crystal  system  method  remark  result
antipolar o-Hf0.5Zr0.5O2 (Pbca) containing 6.25% Al and 6.25% Sc on a cation basis plus compensating V_O on 3.12% of the O sublattice  stress-free, one quasi-random Hf14Zr14Al2Sc2O62 cell  LDA  not checked against measurements  calculated band gap (counting any defect levels) 3.70 eV
GaN (wurtzite), Zn content 4.17% and Nb content 2.08% of cation sites  stress-free, one quasi-random Ga45Zn2NbN48 cell, uniform polarization reversal through the layered hexagonal structure  HSE06 on r²SCAN+rVV10 geometries  -  calculated band gap (at the transition state) 2.67 eV
cation-deficient wurtzite Al0.75Sc0.25N with 2.08% of cation sites vacant to compensate O on 6.25% of anion sites  (0001) film at 0% biaxial strain, one quasi-random Al35Sc12N45O3 cell  r2SCAN  the same calculation in HSE06 missed its lab check  calculated band gap (counting any defect levels) 3.74 eV
zinc-doped TiO2 anatase (1 Zn in place of titanium and 1 vacant oxygen site in 16 formula units)  lowest arrangement found, stress-free, space group Pm  DD-PBE0 on r²SCAN+rVV10 geometries  not checked against measurements  calculated band gap 3.64 eV
B1-phase Al0.83Sc0.17N with Lu occupying 12.5% of cation sites  stress-free, one quasi-random Al34Sc8Lu6N48 cell  HSE06 on r²SCAN+rVV10 geometries  this method missed its lab check  calculated band gap (counting any defect levels) 2.40 eV
monoclinic (P21/c) ZrO2  clamped to the polar phase's (011) plane at 0% biaxial strain, in its own lowest orientation  HSE06 on r²SCAN+rVV10 geometries  not checked against measurements  calculated band gap 5.52 eV
(B, Ta) co-doped rutile TiO2 with 1 B and 1 Ta on Ti sites in 8 formula units  lowest arrangement found, stress-free, space group P1  r²SCAN+rVV10  not checked against measurements  calculated band gap 2.58 eV
Y:AlN (layered hexagonal, held planar, 8.33 cat.% Y, full dopant columns along [0001])  stress-free, Al44Y4N48 cell  HSE06 on r²SCAN+rVV10 geometries  this method missed its lab check  calculated band gap (counting any defect levels) 3.92 eV
rutile TiO2 supercell (12 formula units) containing 1 oxygen vacancy and 2 Dy substituting for Ti  lowest arrangement found, stress-free, space group P1  DD-PBE0 on r²SCAN+rVV10 geometries  not checked against measurements; the rutile cell is partly reconstructed; the rutile cell can't hold a distortion that may lower it; 4f levels left out  calculated band gap 3.61 eV
scandium- and fluorine-doped tetragonal HfO2 (space group P42/nmc) with Sc on 6.25% of the cation sites and F on 3.12% of the anion sites  stress-free, one quasi-random Hf30Sc2O62F2 cell  HSE06  not checked against measurements  calculated band gap (counting any defect levels) 6.37 eV
polar orthorhombic Hf0.5Zr0.5O2 (space group 29) with cation-site Ca at 3.12% and compensating O vacancies on 1.56% of the O sublattice  (001) film at -2% biaxial strain, one quasi-random Zr16Hf15CaO63 cell  HSE06 on r²SCAN+rVV10 geometries  not checked against measurements  calculated band gap (counting any defect levels) 5.18 eV
polar Pca2₁ HfO2 with cation-site fractions of 6.25% La and 6.25% Ta  (001) film at 0% biaxial strain, one quasi-random Hf28La2Ta2O64 cell  HSE06 on r²SCAN+rVV10 geometries  not checked against measurements  calculated band gap (counting any defect levels) 5.31 eV